Relaxed structures from a DFT study of the reaction O-H* + BCl3 + pyridine → O-BCl2* + pyridine·HCl (first ligand exchange) on α-cristobalite SiO2(101) with 4.9 single silanols per nm²

They can include metastable forms, forms that only their symmetry keeps from distorting, and reference structures, such as a clean host or a free molecule. Many lattices were held, and may come from another functional. Learned potentials proposed many of the starting structures, and made any amorphous part.

A slab (1 B, 5 C, 3 Cl, 21 H, 1 N, 64 O and 32 Si atoms), relaxed in r2SCAN+rVV10 with the first 40 atoms held:
127
Lattice="12.8567 0 0 -2.0524 12.6918 0 0 0 27.5" pbc="T T F"
H 7.08 2.814 6
H 3.353 5.987 6
H -0.375 9.16 6
H 8.755 12.333 6
H 1.73 0.184 6.474
H 10.859 3.357 6.474
H 7.132 6.53 6.474
H 3.405 9.703 6.474
O 5.86 1.102 7.332
O 2.133 4.275 7.332
O 11.262 7.448 7.332
O 7.535 10.621 7.332
Si 6.589 2.542 7.355
Si 2.862 5.715 7.355
Si -0.866 8.888 7.355
Si 8.264 12.061 7.355
Si 2.254 0.295 7.843
O 9.267 0.518 7.773
Si 11.383 3.467 7.843
O 5.539 3.691 7.773
Si 7.656 6.64 7.843
O 1.812 6.864 7.773
Si 3.929 9.813 7.843
O 10.941 10.037 7.773
O 0 2.816 7.898
O 9.129 5.989 7.898
O 5.402 9.162 7.898
O 1.675 12.335 7.898
Si 5.232 0.017 8.345
O 2.383 1.84 8.29
Si 1.505 3.19 8.345
O 11.512 5.013 8.29
Si 10.634 6.363 8.345
O 7.785 8.186 8.29
Si 6.907 9.536 8.345
O 4.058 11.358 8.29
O 7.806 2.577 8.414
O 4.078 5.75 8.414
O 0.351 8.923 8.414
O 9.481 12.096 8.414
Si 5.378 4.891 8.848
Si 10.775 11.238 8.844
Si 9.108 1.719 8.855
O 10.408 2.678 8.864
O 6.68 5.848 8.866
Si 1.652 8.067 8.852
O 2.954 9.022 8.867
O -0.772 12.188 8.869
O 5.255 0.653 9.83
O 1.539 3.833 9.825
O 10.652 7.004 9.828
O 6.922 10.163 9.829
O 5.178 4.288 10.331
O 10.527 10.654 10.328
O 8.953 1.137 10.355
O 1.47 7.497 10.356
O 0.114 2.151 11.245
Si 4.625 0.422 11.295
Si 0.888 3.571 11.271
O 9.223 5.362 11.283
Si 10.003 6.777 11.286
O 5.461 8.569 11.331
Si 6.283 9.963 11.295
O 1.805 11.686 11.293
O 3.605 1.625 11.646
O -0.136 4.774 11.618
O 8.996 7.988 11.635
O 5.299 11.201 11.612
Si 5.702 4.516 11.846
Si 11.092 10.845 11.829
Si 9.449 1.368 11.883
Si 1.972 7.698 11.882
O -0.303 10.171 11.934
O 10.915 0.736 12.142
O 7.164 3.871 12.054
O 3.436 7.07 12.122
O 9.581 2.939 12.225
O 5.838 6.088 12.171
O -1.605 12.404 12.213
O 2.076 9.257 12.303
Si 1.193 10.616 12.344
O 5.79 0.45 12.416
Si 12.47 1.088 12.37
O 2.044 3.598 12.401
Si 8.691 4.279 12.373
O 11.192 6.791 12.391
Si 4.99 7.44 12.398
O 7.472 9.978 12.389
Si -0.353 5.915 12.742
Si 3.387 2.774 12.773
O 4.656 3.772 12.832
O 0.922 6.913 12.843
Si 8.788 9.126 12.774
O 10.085 10.094 12.848
Si 5.082 12.308 12.775
O 8.39 0.628 12.852
O -0.129 1.73 13.848
O 1.117 11.235 13.834
O 8.794 4.889 13.871
O 5.337 7.895 13.912
H 0.791 1.703 14.151
O 3.054 2.128 14.227
H 9.677 5.03 14.231
O -0.665 5.249 14.198
O 4.856 11.515 14.152
O 8.635 8.481 14.255
H 1.857 11.707 14.253
H -0.331 4.359 14.358
H 7.788 8.051 14.437
H 4.881 8.619 14.369
H 3.751 1.619 14.667
H 11.357 7.903 14.846
H 1.002 7.974 15.196
C -1.035 8.714 15.393
B 4.589 11.615 15.498
C 0.331 8.732 15.581
H 9.984 9.756 15.739
Cl 5.064 0.036 15.831
C 11.056 9.761 15.899
Cl 4.05 9.838 16.126
N 0.893 9.747 16.255
H 1.927 9.792 16.303
C -1.182 10.8 16.586
Cl 5.946 12.21 16.551
C 0.188 10.775 16.747
H -1.752 11.631 16.982
H 0.763 11.552 17.233

A slab (1 B, 5 C, 3 Cl, 21 H, 1 N, 64 O and 32 Si atoms), relaxed in r2SCAN+rVV10 with the first 40 atoms held:
127
Lattice="12.8567 0 0 -2.0524 12.6918 0 0 0 27.5" pbc="T T F"
H 7.08 2.814 6
H 3.353 5.987 6
H -0.375 9.16 6
H 8.755 12.333 6
H 1.73 0.184 6.474
H 10.859 3.357 6.474
H 7.132 6.53 6.474
H 3.405 9.703 6.474
O 5.86 1.102 7.332
O 2.133 4.275 7.332
O 11.262 7.448 7.332
O 7.535 10.621 7.332
Si 6.589 2.542 7.355
Si 2.862 5.715 7.355
Si -0.866 8.888 7.355
Si 8.264 12.061 7.355
Si 2.254 0.295 7.843
O 9.267 0.518 7.773
Si 11.383 3.467 7.843
O 5.539 3.691 7.773
Si 7.656 6.64 7.843
O 1.812 6.864 7.773
Si 3.929 9.813 7.843
O 10.941 10.037 7.773
O 0 2.816 7.898
O 9.129 5.989 7.898
O 5.402 9.162 7.898
O 1.675 12.335 7.898
Si 5.232 0.017 8.345
O 2.383 1.84 8.29
Si 1.505 3.19 8.345
O 11.512 5.013 8.29
Si 10.634 6.363 8.345
O 7.785 8.186 8.29
Si 6.907 9.536 8.345
O 4.058 11.358 8.29
O 7.806 2.577 8.414
O 4.078 5.75 8.414
O 0.351 8.923 8.414
O 9.481 12.096 8.414
Si 9.111 1.721 8.843
O 10.408 2.682 8.864
Si 5.378 4.891 8.851
O 6.68 5.848 8.864
Si 1.652 8.063 8.852
O 2.951 9.024 8.866
Si 10.778 11.237 8.854
O -0.774 12.191 8.867
O 5.258 0.641 9.836
O 1.533 3.837 9.824
O 10.648 7.015 9.823
O 6.879 10.196 9.815
O 8.963 1.122 10.334
O 5.19 4.289 10.338
O 1.479 7.458 10.341
O 10.561 10.667 10.352
Si 4.583 0.442 11.286
O 0.098 2.183 11.258
Si 0.875 3.603 11.272
O 9.157 5.432 11.279
Si 9.976 6.825 11.275
O 5.451 8.589 11.325
Si 6.247 9.995 11.284
O 1.699 11.748 11.287
O 3.602 1.688 11.595
O -0.147 4.811 11.609
O 8.992 8.06 11.599
O 5.249 11.219 11.644
Si 9.45 1.418 11.848
Si 5.692 4.54 11.859
Si 1.969 7.705 11.868
Si 11.078 10.869 11.875
O 9.589 2.997 12.131
O 7.151 3.896 12.104
O 3.428 7.081 12.148
O -0.319 10.219 12.067
O 10.897 0.778 12.17
O 5.831 6.116 12.156
O 2.084 9.281 12.178
O -1.635 12.436 12.244
O 7.458 10.066 12.344
O 5.737 0.458 12.427
Si 12.454 1.127 12.389
O 2.028 3.635 12.408
Si 8.686 4.319 12.362
O 11.157 6.816 12.387
Si 4.981 7.466 12.406
Si 1.217 10.63 12.363
Si -0.375 5.957 12.728
Si 5.067 12.382 12.747
O 8.351 0.726 12.807
Si 3.372 2.799 12.753
O 4.634 3.803 12.842
O 0.894 6.958 12.832
Si 8.737 9.173 12.754
O 10.046 10.122 12.878
O -0.139 1.779 13.863
O 8.87 4.873 13.874
O 5.349 7.969 13.898
O 1.417 11.221 13.857
H 0.789 1.776 14.145
O 3.031 2.08 14.176
H 9.778 4.997 14.179
O -0.691 5.273 14.181
O 8.431 8.488 14.192
O 5.008 11.699 14.221
H -0.339 4.387 14.33
H 7.502 8.232 14.317
H 4.678 8.44 14.44
H 2.079 10.733 14.403
H 3.637 1.391 14.482
H -0.004 7.25 15.536
H 10.337 7.518 15.525
B 4.767 11.958 15.502
Cl 3.202 9.403 15.589
C -0.501 8.184 15.773
C 10.987 8.345 15.78
Cl 5.5 0.361 15.996
H 1.345 9.133 15.972
N 0.29 9.228 16.055
C 10.459 9.599 16.077
H 9.386 9.741 16.055
C -0.185 10.447 16.338
C -1.547 10.662 16.363
H 0.561 11.211 16.519
H 10.925 11.65 16.58
Cl 5.877 11.417 16.751

A slab (1 B, 5 C, 3 Cl, 21 H, 1 N, 64 O and 32 Si atoms), relaxed in r2SCAN+rVV10 with the first 40 atoms held:
127
Lattice="12.8567 0 0 -2.0524 12.6918 0 0 0 27.5" pbc="T T F"
H 7.08 2.814 6
H 3.353 5.987 6
H -0.375 9.16 6
H 8.755 12.333 6
H 1.73 0.184 6.474
H 10.859 3.357 6.474
H 7.132 6.53 6.474
H 3.405 9.703 6.474
O 5.86 1.102 7.332
O 2.133 4.275 7.332
O 11.262 7.448 7.332
O 7.535 10.621 7.332
Si 6.589 2.542 7.355
Si 2.862 5.715 7.355
Si -0.866 8.888 7.355
Si 8.264 12.061 7.355
Si 2.254 0.295 7.843
O 9.267 0.518 7.773
Si 11.383 3.467 7.843
O 5.539 3.691 7.773
Si 7.656 6.64 7.843
O 1.812 6.864 7.773
Si 3.929 9.813 7.843
O 10.941 10.037 7.773
O 0 2.816 7.898
O 9.129 5.989 7.898
O 5.402 9.162 7.898
O 1.675 12.335 7.898
Si 5.232 0.017 8.345
O 2.383 1.84 8.29
Si 1.505 3.19 8.345
O 11.512 5.013 8.29
Si 10.634 6.363 8.345
O 7.785 8.186 8.29
Si 6.907 9.536 8.345
O 4.058 11.358 8.29
O 7.806 2.577 8.414
O 4.078 5.75 8.414
O 0.351 8.923 8.414
O 9.481 12.096 8.414
Si 5.375 4.892 8.85
Si 1.647 8.066 8.842
Si 9.104 1.72 8.858
O 10.409 2.673 8.866
O 6.681 5.844 8.867
O 2.955 9.016 8.868
Si 10.783 11.238 8.854
O -0.774 12.196 8.865
O 5.26 0.664 9.82
O 1.522 3.828 9.829
O 10.693 6.977 9.832
O 6.936 10.163 9.84
O 5.147 4.319 10.344
O 1.402 7.479 10.322
O 8.905 1.165 10.363
O 10.62 10.652 10.352
O 5.539 8.457 11.236
O 1.79 11.65 11.224
Si 4.612 0.382 11.263
O 0.118 2.147 11.268
Si 0.883 3.573 11.286
O 9.225 5.317 11.261
Si 10.039 6.717 11.278
Si 6.303 9.884 11.299
O 3.58 1.57 11.628
O 9.03 7.938 11.588
O -0.14 4.766 11.653
O 5.285 11.073 11.695
Si 1.962 7.667 11.824
Si 9.406 1.346 11.896
Si 5.675 4.492 11.863
O 3.419 6.986 11.937
Si -1.744 10.858 11.885
O 7.144 3.853 12.016
O 10.882 0.724 12.081
O -0.27 10.244 12.135
O 2.12 9.224 12.217
O 9.508 2.899 12.331
O 5.801 6.047 12.293
Si 4.928 7.411 12.317
O -1.64 12.422 12.264
O 5.783 0.4 12.373
Si 12.42 1.099 12.381
O 2.068 3.597 12.391
Si 8.664 4.274 12.376
O 11.184 6.719 12.419
O 7.46 9.858 12.438
Si 1.286 10.601 12.361
Si 3.37 2.712 12.755
O 4.652 3.699 12.842
Si -0.322 5.909 12.791
O 0.94 6.92 12.826
Si 8.823 9.034 12.755
O 10.059 10.074 12.832
Si 5.044 12.247 12.793
O 8.383 0.532 12.851
O 4.885 8.081 13.785
O 1.539 11.259 13.832
O 12.553 1.748 13.863
O 8.839 4.91 13.859
H 8.721 5.861 13.986
O 8.667 8.159 14.118
H 2.461 11.264 14.135
H 0.589 1.869 14.212
O 3.041 2.041 14.202
H 5.662 8.473 14.207
O 4.627 11.647 14.241
O -0.383 5.294 14.288
H 3.37 1.149 14.364
H 11.773 4.664 14.486
H 5.237 11.116 14.774
H 2.26 5.139 14.88
H 8.334 8.579 14.922
C 2.892 5.857 15.393
H 1.394 7.406 15.435
H 4.628 4.575 15.518
C 4.198 5.542 15.748
C 2.403 7.119 15.701
Cl 6.48 9.579 16.006
C 3.22 8.022 16.349
C 4.966 6.484 16.401
H 2.893 9.018 16.614
H 5.985 6.293 16.709
N 4.48 7.706 16.708
B 5.424 8.773 17.423
Cl 4.451 10.087 18.207
Cl 6.554 7.94 18.572

A slab (1 B, 5 C, 3 Cl, 21 H, 1 N, 64 O and 32 Si atoms), relaxed in r2SCAN+rVV10 with the first 40 atoms held:
127
Lattice="12.8567 0 0 -2.0524 12.6918 0 0 0 27.5" pbc="T T F"
H 7.08 2.814 6
H 3.353 5.987 6
H -0.375 9.16 6
H 8.755 12.333 6
H 1.73 0.184 6.474
H 10.859 3.357 6.474
H 7.132 6.53 6.474
H 3.405 9.703 6.474
O 5.86 1.102 7.332
O 2.133 4.275 7.332
O 11.262 7.448 7.332
O 7.535 10.621 7.332
Si 6.589 2.542 7.355
Si 2.862 5.715 7.355
Si -0.866 8.888 7.355
Si 8.264 12.061 7.355
Si 2.254 0.295 7.843
O 9.267 0.518 7.773
Si 11.383 3.467 7.843
O 5.539 3.691 7.773
Si 7.656 6.64 7.843
O 1.812 6.864 7.773
Si 3.929 9.813 7.843
O 10.941 10.037 7.773
O 0 2.816 7.898
O 9.129 5.989 7.898
O 5.402 9.162 7.898
O 1.675 12.335 7.898
Si 5.232 0.017 8.345
O 2.383 1.84 8.29
Si 1.505 3.19 8.345
O 11.512 5.013 8.29
Si 10.634 6.363 8.345
O 7.785 8.186 8.29
Si 6.907 9.536 8.345
O 4.058 11.358 8.29
O 7.806 2.577 8.414
O 4.078 5.75 8.414
O 0.351 8.923 8.414
O 9.481 12.096 8.414
Si 1.647 8.065 8.846
Si 9.105 1.72 8.856
O 10.409 2.673 8.865
Si 5.377 4.892 8.852
O 6.68 5.847 8.865
O 2.954 9.017 8.869
Si 10.784 11.239 8.858
O -0.773 12.197 8.864
O 5.234 0.667 9.819
O 1.549 3.84 9.818
O 10.671 6.997 9.827
O 6.909 10.151 9.842
O 5.173 4.316 10.348
O 1.406 7.468 10.325
O 8.912 1.164 10.363
O 10.629 10.677 10.366
O 0.1 2.143 11.195
Si 0.862 3.571 11.243
O 9.171 5.348 11.217
Si 4.591 0.416 11.271
Si 9.983 6.751 11.26
O 5.458 8.532 11.321
Si 6.271 9.934 11.31
O 1.786 11.672 11.272
O 3.552 1.607 11.621
O -0.186 4.757 11.561
O 8.989 7.976 11.587
O 5.285 11.167 11.656
Si 1.917 7.653 11.846
Si 9.399 1.383 11.895
Si 5.65 4.532 11.881
Si 11.092 10.884 11.91
O 3.378 6.997 12.017
O 10.874 0.773 12.12
O 7.12 3.907 12.112
O 2.057 9.212 12.233
O -0.29 10.287 12.19
O 9.517 2.951 12.277
O 5.774 6.094 12.267
O -1.663 12.451 12.297
O 5.771 0.476 12.367
Si 12.421 1.141 12.36
O 2.006 3.607 12.389
Si 8.656 4.315 12.361
O 11.132 6.722 12.403
Si 4.888 7.444 12.383
O 7.444 9.924 12.426
Si 1.274 10.616 12.4
Si -0.394 5.863 12.725
Si 3.33 2.749 12.75
O 4.6 3.746 12.834
O 0.865 6.878 12.81
Si 8.781 9.072 12.77
O 10.031 10.099 12.838
Si 5.03 12.311 12.781
O 8.364 0.605 12.862
O -0.22 1.894 13.796
O 8.836 5.034 13.818
O 4.872 8.036 13.884
O 1.567 11.238 13.878
H 2.507 11.311 14.123
H 0.671 1.818 14.171
O 2.971 2.076 14.191
H -0.476 4.157 14.167
H 9.711 4.967 14.221
O -0.633 5.112 14.152
H 8.63 7.365 14.209
O 8.573 8.328 14.191
O 4.59 11.681 14.203
H 5.637 8.453 14.305
H 3.452 1.285 14.457
H 5.199 11.198 14.789
H 0.926 8.204 15.2
H 1.656 5.815 15.25
C 2.278 6.59 15.684
C 1.866 7.914 15.653
C 2.671 8.888 16.209
Cl 6.263 9.816 16.154
H 2.397 9.933 16.221
H 3.87 5.266 16.309
C 3.5 6.283 16.271
C 4.262 7.298 16.808
N 3.847 8.581 16.784
H 5.22 7.125 17.281
B 4.822 9.698 17.385
Cl 3.969 11.307 17.505
Cl 5.443 9.126 19

A slab (1 B, 5 C, 3 Cl, 21 H, 1 N, 64 O and 32 Si atoms), relaxed in r2SCAN+rVV10 with the first 40 atoms held:
127
Lattice="12.8567 0 0 -2.0524 12.6918 0 0 0 27.5" pbc="T T F"
H 7.08 2.814 6
H 3.353 5.987 6
H -0.375 9.16 6
H 8.755 12.333 6
H 1.73 0.184 6.474
H 10.859 3.357 6.474
H 7.132 6.53 6.474
H 3.405 9.703 6.474
O 5.86 1.102 7.332
O 2.133 4.275 7.332
O 11.262 7.448 7.332
O 7.535 10.621 7.332
Si 6.589 2.542 7.355
Si 2.862 5.715 7.355
Si -0.866 8.888 7.355
Si 8.264 12.061 7.355
Si 2.254 0.295 7.843
O 9.267 0.518 7.773
Si 11.383 3.467 7.843
O 5.539 3.691 7.773
Si 7.656 6.64 7.843
O 1.812 6.864 7.773
Si 3.929 9.813 7.843
O 10.941 10.037 7.773
O 0 2.816 7.898
O 9.129 5.989 7.898
O 5.402 9.162 7.898
O 1.675 12.335 7.898
Si 5.232 0.017 8.345
O 2.383 1.84 8.29
Si 1.505 3.19 8.345
O 11.512 5.013 8.29
Si 10.634 6.363 8.345
O 7.785 8.186 8.29
Si 6.907 9.536 8.345
O 4.058 11.358 8.29
O 7.806 2.577 8.414
O 4.078 5.75 8.414
O 0.351 8.923 8.414
O 9.481 12.096 8.414
Si 5.373 4.891 8.849
Si 1.65 8.066 8.845
Si 9.104 1.721 8.856
O 10.409 2.674 8.866
O 6.681 5.842 8.867
O 2.955 9.019 8.867
Si 10.784 11.239 8.857
O -0.773 12.197 8.864
O 5.25 0.675 9.814
O 1.539 3.839 9.819
O 10.674 6.972 9.839
O 6.914 10.151 9.842
O 5.134 4.307 10.336
O 1.431 7.476 10.328
O 8.909 1.168 10.364
O 10.629 10.674 10.365
O 0.096 2.152 11.212
O 1.793 11.667 11.236
Si 4.599 0.408 11.258
Si 0.867 3.576 11.255
O 9.175 5.354 11.275
Si 10.012 6.744 11.288
O 5.51 8.498 11.328
Si 6.29 9.919 11.314
O 3.555 1.591 11.612
O -0.169 4.768 11.591
O 9.028 7.981 11.601
O 5.28 11.131 11.666
Si 1.95 7.673 11.846
Si 9.394 1.364 11.898
Si 5.641 4.492 11.86
Si -1.751 10.886 11.903
O 7.107 3.834 12.021
O 3.407 7.011 12.029
O 10.873 0.762 12.111
O 2.093 9.233 12.232
O -0.275 10.287 12.172
O 9.493 2.927 12.318
O 5.789 6.047 12.263
O -1.653 12.454 12.284
O 5.774 0.453 12.361
Si 12.417 1.137 12.364
O 2.023 3.598 12.387
Si 8.62 4.286 12.354
O 11.159 6.713 12.429
Si 4.93 7.416 12.39
O 7.469 9.936 12.422
Si 1.287 10.625 12.379
Si 3.333 2.723 12.749
O 4.612 3.711 12.839
Si -0.346 5.882 12.758
O 0.892 6.923 12.81
Si 8.802 9.081 12.773
O 10.057 10.102 12.847
Si 5.027 12.284 12.781
O 8.365 0.572 12.862
O -0.253 1.864 13.814
O 8.761 5.04 13.796
O 1.569 11.277 13.849
O 4.947 7.999 13.896
H 2.507 11.332 14.106
H 0.646 1.855 14.174
O 2.979 2.029 14.181
H -0.625 4.231 14.232
O -0.421 5.174 14.215
O 8.545 8.342 14.19
O 4.583 11.667 14.208
H 8.819 7.421 14.268
H 5.743 8.369 14.302
H 3.371 1.169 14.373
H 8.648 4.516 14.594
H 5.188 11.174 14.791
H 0.997 8.201 15.148
H 1.7 5.809 15.263
C 1.922 7.913 15.632
C 2.32 6.586 15.698
C 2.72 8.89 16.192
H 2.454 9.938 16.178
Cl 6.275 9.852 16.187
C 3.522 6.282 16.326
H 3.88 5.262 16.398
N 3.876 8.585 16.809
C 4.277 7.299 16.868
H 5.217 7.127 17.375
B 4.839 9.711 17.415
Cl 3.961 11.307 17.544
Cl 5.466 9.141 19.03

A slab (1 B, 5 C, 3 Cl, 21 H, 1 N, 64 O and 32 Si atoms), relaxed in r2SCAN+rVV10 with the first 40 atoms held:
127
Lattice="12.8567 0 0 -2.0524 12.6918 0 0 0 27.5" pbc="T T F"
H 7.08 2.814 6
H 3.353 5.987 6
H -0.375 9.16 6
H 8.755 12.333 6
H 1.73 0.184 6.474
H 10.859 3.357 6.474
H 7.132 6.53 6.474
H 3.405 9.703 6.474
O 5.86 1.102 7.332
O 2.133 4.275 7.332
O 11.262 7.448 7.332
O 7.535 10.621 7.332
Si 6.589 2.542 7.355
Si 2.862 5.715 7.355
Si -0.866 8.888 7.355
Si 8.264 12.061 7.355
Si 2.254 0.294 7.843
O 9.266 0.518 7.774
Si 11.383 3.467 7.843
O 5.539 3.691 7.774
Si 7.656 6.64 7.843
O 1.812 6.864 7.774
Si 3.929 9.813 7.843
O 10.942 10.037 7.774
O 0 2.816 7.898
O 9.129 5.989 7.898
O 5.402 9.162 7.898
O 1.675 12.335 7.898
Si 5.232 0.017 8.345
O 2.383 1.84 8.29
Si 1.505 3.19 8.345
O 11.512 5.013 8.29
Si 10.634 6.363 8.345
O 7.785 8.186 8.29
Si 6.907 9.536 8.345
O 4.058 11.358 8.29
O 7.806 2.577 8.414
O 4.078 5.75 8.414
O 0.351 8.923 8.414
O 9.48 12.096 8.414
Si 5.381 4.893 8.85
Si 9.105 1.72 8.85
O 10.41 2.672 8.867
O 6.68 5.853 8.865
Si 1.65 8.066 8.855
O 2.955 9.02 8.867
Si 10.779 11.24 8.85
O -0.772 12.191 8.869
O 5.254 0.649 9.828
O 1.523 3.798 9.841
O 10.674 7.015 9.819
O 6.916 10.177 9.828
O 8.903 1.143 10.346
O 5.213 4.302 10.341
O 10.559 10.668 10.345
O 1.448 7.498 10.354
O 9.259 5.303 11.208
Si 4.607 0.413 11.283
O 0.128 2.141 11.342
Si 0.905 3.562 11.312
Si 10.012 6.734 11.256
O 5.462 8.531 11.264
Si 6.257 9.939 11.28
O 1.779 11.681 11.281
O 3.594 1.622 11.62
O -0.122 4.769 11.64
O 8.96 7.912 11.6
O 5.259 11.156 11.636
Si 9.434 1.34 11.863
Si 5.713 4.534 11.866
Si 1.946 7.692 11.885
Si 11.072 10.829 11.87
O 10.894 0.688 12.049
O -0.315 10.184 12.034
O 7.186 3.918 12.112
O 3.413 7.057 12.087
O 5.828 6.106 12.213
O 9.573 2.901 12.255
O 2.065 9.254 12.287
O -1.646 12.377 12.313
O 5.78 0.441 12.395
Si 12.422 1.063 12.418
O 2.082 3.613 12.418
Si 8.735 4.278 12.357
O 11.167 6.766 12.388
Si 4.95 7.453 12.37
O 7.44 9.933 12.388
Si 1.206 10.621 12.364
Si 8.748 9.049 12.729
O 8.394 0.585 12.846
Si 3.413 2.754 12.774
O 4.669 3.77 12.824
Si -0.366 5.913 12.761
O 0.902 6.91 12.846
O 10.029 10.032 12.82
Si 5.059 12.298 12.773
O 8.965 4.972 13.817
O 1.388 11.353 13.808
O 12.526 1.68 13.917
O 5.095 8.073 13.862
H 9.879 4.948 14.14
O 3.205 2.073 14.223
O -0.742 5.228 14.193
H 5.989 8.17 14.211
O 8.429 8.366 14.177
H 3.392 1.132 14.323
H 8.751 7.467 14.322
O 4.912 11.661 14.259
H 4.099 11.175 14.439
H 0.382 1.356 14.494
H -0.236 4.454 14.463
H 0.814 11.059 14.535
H 7.202 10.894 14.906
H 9.575 10.279 15.393
C 7.827 11.55 15.498
H 8.362 0.341 15.787
Cl -0.864 10.144 15.82
C 9.138 11.197 15.757
C 9.385 0.054 15.996
Cl 1.662 0.416 16.241
N 9.946 11.993 16.479
C 10.222 0.859 16.761
B -1.392 11.633 16.791
C 11.519 0.457 16.987
H 9.879 1.798 17.178
H 12.219 1.037 17.575
Cl -1.238 11.355 18.585

A slab (16 H, 64 O and 32 Si atoms), relaxed in r2SCAN+rVV10 with the first 40 atoms held:
112
Lattice="12.8567 0 0 -2.0524 12.6918 0 0 0 27.5" pbc="T T F"
H 7.08 2.814 6
H 3.353 5.987 6
H -0.375 9.16 6
H 8.755 12.333 6
H 1.73 0.184 6.474
H 10.859 3.357 6.474
H 7.132 6.53 6.474
H 3.405 9.703 6.474
O 5.86 1.102 7.332
O 2.133 4.275 7.332
O 11.262 7.448 7.332
O 7.535 10.621 7.332
Si 6.589 2.542 7.355
Si 2.862 5.715 7.355
Si -0.866 8.888 7.355
Si 8.264 12.061 7.355
Si 2.254 0.294 7.843
O 9.266 0.518 7.774
Si 11.383 3.467 7.843
O 5.539 3.691 7.774
Si 7.656 6.64 7.843
O 1.812 6.864 7.774
Si 3.929 9.813 7.843
O 10.942 10.037 7.774
O 0 2.816 7.898
O 9.129 5.989 7.898
O 5.402 9.162 7.898
O 1.675 12.335 7.898
Si 5.232 0.017 8.345
O 2.383 1.84 8.29
Si 1.505 3.19 8.345
O 11.512 5.013 8.29
Si 10.634 6.363 8.345
O 7.785 8.186 8.29
Si 6.907 9.536 8.345
O 4.058 11.358 8.29
O 7.806 2.577 8.414
O 4.078 5.75 8.414
O 0.351 8.923 8.414
O 9.48 12.096 8.414
Si 10.775 11.238 8.85
Si 9.108 1.72 8.854
O 10.409 2.677 8.865
Si 5.378 4.893 8.855
O 6.681 5.848 8.865
Si 1.65 8.067 8.855
O 2.954 9.02 8.867
O -0.773 12.187 8.869
O 5.259 0.623 9.841
O 1.534 3.829 9.826
O 10.669 7.01 9.82
O 6.926 10.178 9.823
O 10.527 10.659 10.336
O 8.93 1.153 10.355
O 5.187 4.328 10.358
O 1.45 7.511 10.362
O 0.112 2.128 11.234
O 9.202 5.331 11.204
O 5.46 8.519 11.232
Si 4.614 0.395 11.3
Si 0.871 3.56 11.267
Si 9.987 6.748 11.252
Si 6.255 9.933 11.265
O 1.735 11.689 11.301
O 3.611 1.623 11.614
O -0.165 4.753 11.606
O 8.962 7.947 11.587
O 5.248 11.145 11.608
Si 9.406 1.369 11.89
Si 5.664 4.543 11.894
Si 1.914 7.696 11.904
Si 11.03 10.833 11.863
O -0.358 10.181 12.015
O 10.879 0.758 12.14
O 7.138 3.936 12.135
O 3.392 7.099 12.136
O 9.523 2.937 12.267
O 5.774 6.109 12.275
O 2.007 9.252 12.34
O -1.675 12.391 12.267
O 5.767 0.397 12.431
Si 12.433 1.099 12.377
O 2.03 3.593 12.397
Si 8.686 4.312 12.362
O 11.142 6.753 12.386
Si 4.937 7.486 12.375
O 7.42 9.932 12.388
Si 1.154 10.625 12.369
Si -0.4 5.883 12.745
Si 8.728 9.056 12.746
O 8.35 0.602 12.834
Si 3.361 2.744 12.756
O 4.618 3.758 12.847
O 0.871 6.88 12.838
O 10.004 10.049 12.839
Si 5.061 12.251 12.787
O -0.177 1.785 13.837
O 8.914 5.032 13.81
O 5.134 8.187 13.835
O 1.277 11.371 13.814
H 0.736 1.756 14.159
O 3.014 2.023 14.176
H 9.816 4.978 14.159
O -0.757 5.168 14.166
H 8.677 7.398 14.25
H 6.04 8.199 14.178
O 8.386 8.314 14.155
H 4.812 10.58 14.246
O 4.932 11.537 14.23
H -0.391 4.29 14.327
H 3.457 1.186 14.358
H 1.135 10.846 14.606
